Computed values

| Compound | Symmetry | Theory | Result |
|---|---|---|---|
| Bi2Ni2O5 | P-1 | r2SCAN+U+rVV10 | density 8.15 g/cm³; energy above competing phases 36 meV/atom |
| LaMnAsTe | Pmmn, #59 | r2SCAN+rVV10 | shear modulus 30 GPa; Young's modulus 77 GPa |